We ran r2SCAN on the (100) surface of CoNiSi4 (space group Pmmn) (3.8 Å film) and found that its work function is 4.71 eV.
We ran r2SCAN on a (100) slab of Ga2ZnPdSr (space group I-4m2, No. 119) (6.6 Å film) and found that its work function is 3.52 eV.